Simulation summary

Y2Ir3NiAl4 (space group No. 115), neutral nickel self-interstitial (Ni(i)), 30-atom host supercell by HSE06 → density of states N(E) averaged over approximately E_F ± 0.4 eV 0.405 states/eV per atom
stannite Ag2CdGeSe4 (space group I-42m), Mg substituting for Ag, 1 in 8 by r²SCAN → substitution energy -1.62 eV